DFT results

[PBEsol] Sc₅InN₆ (Cmmm), (001)-plane biaxial strain: -2%: volume = 11 Å³ per atom